Simulation summary

- monoclinic ZrO2 [P21/c], complex formed by scandium on the zirconium site and interstitial hydrogen, charge +1, spin 1/2, about C1 symmetry, nucleus: H with 1 O at 0.98 Å and 1 Sc at 2.28 Å, part of the defect, 2.66 Å from the atom with the most spin: HSE06 hybrid DFT (remark: a lower, rearranged state exists) ¹H A-tensor principal component of least magnitude -1.79 MHz, ¹H A-tensor principal component of second-largest magnitude -3.86 MHz, ¹H A-tensor principal component of greatest magnitude 6.55 MHz
- monoclinic HfO2 [P21/c], In on Hf's site next to interstitial H, charge -1, spin 1/2, about C1 symmetry, nucleus: H with 1 O at 0.98 Å and 1 Hf at 2.38 Å, part of the defect, 2.38 Å from the atom with the most spin: HSE06 hybrid DFT (remark: this charge is never the stable one) ¹H A-tensor principal component of least magnitude 4.93 MHz, ¹H A-tensor principal component of second-largest magnitude 5.91 MHz, ¹H A-tensor principal component of greatest magnitude 11.5 MHz
- α-Al2O3 [R-3c], complex formed by hafnium on the aluminum site and interstitial hydrogen, charge -1, spin 1/2, about C1 symmetry, nucleus: H with 1 Al at 1.69 Å and 1 Hf at 1.76 Å, part of the defect, 1.76 Å from the atom with the most spin: HSE06 hybrid DFT ¹H A-tensor principal component of least magnitude -7.36 MHz, ¹H A-tensor principal component of second-largest magnitude -22.8 MHz, ¹H A-tensor principal component of greatest magnitude -33.4 MHz
- zinc-blende GaAs [F-43m], B on Ga's site next to interstitial H, charge 0, spin 1/2, about C3v symmetry, nucleus: H with 1 B at 1.23 Å, part of the defect, 2.02 Å from the atom with the most spin: HSE06 hybrid DFT ¹H A-tensor principal component of least magnitude 17.3 MHz, ¹H A-tensor principal component of second-largest magnitude 17.3 MHz, ¹H A-tensor principal component of greatest magnitude 81.1 MHz